DFT-PBE predicts that La2YAl3O9 (space group Cmmm) has an E_form of -3.27 eV/atom.
PET-OMAD-S (machine-learned potential) gives tetragonal K2Cu2SeTe (space group P4mm) an E_form of -0.54 eV/atom.
LAK gives monoclinic Ga4As2NSb (space group Pm) (remark: doubtful: it includes the strain energy of another functional's geometry) an E_form of -0.23 eV/atom.
SevenNet-0 (machine-learned potential) predicts that rhombohedral ordered Hg0.5Zn0.5S (space group R-3m) has an E_form of -0.20 eV/atom.
r2SCAN+rVV10 predicts that tetragonal VWO5 (space group I4mm) (remark: doubtful: it includes the strain energy of another functional's geometry) has an E_form of -2.24 eV/atom.
DFT-PBE gives hexagonal ordered NbSe1.5Te0.5 (space group P-6m2) (P3m1 order with 15% unlike pairs) (remark: doubtful: it includes the strain energy of another functional's geometry) an E_form of -0.69 eV/atom.
DFT-PBE gives orthorhombic Ho3Fe2Si3 (space group Cmcm) an E_form of -0.68 eV/atom.
r2SCAN+D4 gives La2Cl3I3 (space group Amm2) (remark: doubtful: it includes the strain energy of another functional's geometry) an E_form of -2.39 eV/atom.
TPSS predicts that La2CdTiO6 (space group Fm-3m) (remark: doubtful: it includes the strain energy of another functional's geometry) has an E_form of -2.71 eV/atom.
SCAN predicts that rock-salt GeS has an E_form of -0.23 eV/atom. As measured, GeS (orthorhombic, Pnma) has a formation enthalpy of -69 kJ/mol.
MACE-MPA-0 (machine-learned potential) gives CsLiH4SO5 (space group Cm) an E_form of -1.56 eV/atom.
SevenNet-l3i5 (machine-learned potential) gives tetragonal Sr2HfZrO6 (space group I4/m) an E_form of -3.31 eV/atom.
rSCAN gives orthorhombic TaTiN2 (space group Imm2) (remark: doubtful: it includes the strain energy of another functional's geometry) an E_form of -1.49 eV/atom.
DFT-PBE predicts that hexagonal ScTaBO (space group P-6m2) (remark: doubtful: it includes the strain energy of another functional's geometry) has an E_form of -1.22 eV/atom.
DFT (LDA) gives monoclinic ordered Sb2S1.5Se1.5 (space group P2/m) an E_form of -0.32 eV/atom.
DFT-PBEsol gives monoclinic TaVSe5 (space group P2/m) an E_form of -0.30 eV/atom.